Computed values

r2SCAN+rVV10 predicts that the (01-1) surface of VO(S2O7)(SO4) (No. 2) (outermost layer O, subsurface 2 O, S, O, VO, O, O, O and S, from the bulk band edges) has an ionization potential of 9.16 eV.
HSE06 hybrid DFT predicts that a CuCrHfS4(001) slab (No. 74) (outermost layer Cu, subsurface Cr2S4, from the bulk band edges) has an ionization potential of 5.93 eV.
HSE06 hybrid DFT gives an Y6RuI10(001) slab (No. 2) (outermost layer I, subsurface I and I, from the bulk band edges) an ionization potential of 4.31 eV.
HSE06 hybrid DFT gives the (010) surface of SrSe2O5 (P-1) (ending in O over O and O, from the bulk band edges) an ionization potential of 8.05 eV.